Computed values

With HSE06@PBE, we obtain for W2Mo2S3Se5 (Pm) (+2.4% biaxial strain in the (001) plane) a calculated Eg of 1.09 eV. Experimentally, PdSb (P63/mmc) has a density of 9.41 g/cm³ (sudburyite, X-ray density) and a = 4.079, c = 5.587 Å (sudburyite). Calculations on sudburyite (PdSb) (P63/mmc) with DFT (PBEsol) yield a crystal density of 9.406 g/cm3, a mean nearest-neighbour distance of 2.740 Å, an a of 4.087 Å, a c of 5.568 Å and a mean Pd-site bond distance (CN = 8) of 2.751 Å.